S-doped AlN (P63mc, 1.39% of N sites substituted, 6.7×10²⁰ cm⁻³), neutral-dopant supercell, cell held at the pristine r2SCAN lattice, mirror-only site symmetry, spin-orbit coupling omitted / r2SCAN (remark: not checked against measurements) / share of the conduction band edge on S: 0.6 % / spin splitting of the conduction band edge (minority minus majority): -0.125 eV